Calculated properties

[GW (G₀W₀@HSE06)] ordered Ba₀.₅Sr₀.₅O₂ (C2/m), at 12 GPa: onset of strong absorption (10 per μm) = 8.877 eV, reflectance at 589 nm = 8.865 %, refractive index at 589 nm = 1.848, extinction coefficient at 589 nm = 0.000, refractive index at 193 nm = 2.109, extinction coefficient at 193 nm = 0.047
[MGGAC] LiYO₂ (P4/nmm), on the lattice of LiBiO2: onset of strong absorption (10 per μm) = 5.701 eV, reflectance at 589 nm = 9.296 %, refractive index at 589 nm = 1.877, extinction coefficient at 589 nm = 0.000, refractive index at 193 nm = 2.261, extinction coefficient at 193 nm = 0.624
[mBJ] Sr₂HfPtO₆ (Fm3̄m), at 10 GPa: onset of strong absorption (10 per μm) = 4.982 eV, reflectance at 589 nm = 13.34 %, refractive index at 589 nm = 2.151, extinction coefficient at 589 nm = 0.000, refractive index at 193 nm = 2.528, extinction coefficient at 193 nm = 1.251
[r2SCAN meta-GGA] ScCuO₃ (Pbcm): onset of strong absorption (10 per μm) = 1.730 eV, reflectance at 589 nm = 40.12 %, refractive index at 589 nm = 3.426, extinction coefficient at 589 nm = 1.816, refractive index at 193 nm = 2.204, extinction coefficient at 193 nm = 0.949